DFT results

At the HSE06 level, a substitutional zinc dopant in diamond (carbon) (charge -1, spin 1/2, about C3v symmetry, nucleus: C with 4 C at 1.49 to 1.56 Å, 1.49 Å from the atom with the most spin, mean of 3 alike) shows a principal ¹³C hyperfine coupling constant of smallest magnitude of -13.3 MHz, a principal ¹³C hyperfine coupling constant of intermediate magnitude of -17.0 MHz, a principal ¹³C hyperfine coupling constant of largest magnitude of -18.5 MHz and a core-polarization contribution to the ¹³C isotropic hyperfine coupling constant of 0.99 MHz. At the HSE06 level, B on C's site next to Ge on Si's site in 4H-SiC in P63mc (4H polytype, charge 0, spin 1/2, on the hexagonal site of Si and the quasi-cubic site of C, about C1 symmetry, nucleus: C with 4 Si at 1.89 Å, 6.2 Å from the atom with the most spin) shows a principal ¹³C hyperfine coupling constant of smallest magnitude of -0.83 MHz, a principal ¹³C hyperfine coupling constant of intermediate magnitude of -0.90 MHz, a principal ¹³C hyperfine coupling constant of largest magnitude of 19.9 MHz and a core-polarization contribution to the ¹³C isotropic hyperfine coupling constant of -7.95 MHz.